Computed values

uncovered (111) face of copper, surface Cu atom (bonded to 9 Cu, and to 3 O and Ru of the adsorbate; 0.2 Å below the adsorbate-free surface's top heavy atom) beside intact adsorbed RuO4, areal coverage of 1.14 per square nanometer by PBEsol ΔSCF on r2SCAN+rVV10 geometries (remark: its lab check passed, but had no case like this) => Cu 2p3/2 core-electron binding energy (CEBE) from EF on a scale anchored to one measured line 932.47 eV, XPS chemical shift of Cu 2p3/2 from the substrate component -0.34 eV